TcO3F in P21/c
functional: r2SCAN+rVV10
elastic constant C$_{44}$: 20.1 GPa
elastic constant C$_{55}$: 21.4 GPa
elastic constant C$_{66}$: 21.6 GPa
elastic constant C$_{15}$: 0.6 GPa
elastic constant C$_{25}$: -2.4 GPa
elastic constant C$_{35}$: -11.1 GPa

CuPdLa$_2$ in Amm2
functional: r²SCAN
elastic constant C$_{44}$: 7.7 GPa
elastic constant C$_{55}$: 17.5 GPa
elastic constant C$_{66}$: 13.1 GPa

BaP10 in Cmc21
functional: r²SCAN
elastic constant C$_{44}$: 15.5 GPa
elastic constant C$_{55}$: 22.5 GPa
elastic constant C$_{66}$: 9.5 GPa

AgCu$_2$Pt$_3$ in P-3m1
functional: r²SCAN
elastic constant C$_{11}$: 346 GPa
elastic constant C$_{12}$: 144 GPa
elastic constant C$_{13}$: 136 GPa
elastic constant C$_{33}$: 309 GPa
elastic constant C$_{44}$: 47.7 GPa
elastic constant C$_{14}$: 19.6 GPa

Ga$_4$ZnAg$_3$La$_2$ in P-4m2
functional: r²SCAN
elastic constant C$_{11}$: 135 GPa
elastic constant C$_{12}$: 37.7 GPa
elastic constant C$_{13}$: 70.1 GPa
elastic constant C$_{33}$: 111 GPa
elastic constant C$_{44}$: 41.1 GPa
elastic constant C$_{66}$: 27.9 GPa

SnGaInO$_5$ in P2/m
functional: r²SCAN
elastic constant C$_{46}$: -2.2 GPa

Ru$_2$CaSiP in I4mm
functional: r²SCAN
elastic constant C$_{11}$: 273 GPa
elastic constant C$_{12}$: 108 GPa
elastic constant C$_{13}$: 72.8 GPa
elastic constant C$_{33}$: 155 GPa
elastic constant C$_{44}$: 75.4 GPa
elastic constant C$_{66}$: 136 GPa

AlLiS$_3$O$_6$Cl$_4$ in Pnma
functional: r2SCAN+rVV10
elastic constant C$_{11}$: 26.7 GPa
elastic constant C$_{12}$: 4.1 GPa
elastic constant C$_{13}$: 7.5 GPa
elastic constant C$_{22}$: 27.7 GPa
elastic constant C$_{23}$: 8.9 GPa
elastic constant C$_{33}$: 18.5 GPa